First-principles data

Cd4N2BrI [R-3m] by HSE06 -> atomic volume 19.6 Å3/atom
InAl3P3Sb [Pmm2], -1.5% biaxial strain in the (001) plane by PET-OMAD-S (machine-learned potential) (remark: without LO-TO splitting) -> highest optical phonon frequency at Γ 424 cm-1